First-principles data

Ga2O3 in the amorphous phase, O atom (bonded to 3 Ga; 2.81 Å from the defect) at interstitial H (charge +1; as a hydroxyl; nearest metals Ga at 2.5 Å, Ga at 2.5 Å, Ga at 2.6 Å, Ga at 2.8 Å and Ga at 2.8 Å)
functional: r2SCAN
remark: such values missed their lab check; a learned potential made the glass
quadrupole coupling C_Q of ¹⁷O: -4.11 MHz
field-gradient asymmetry η: 0.86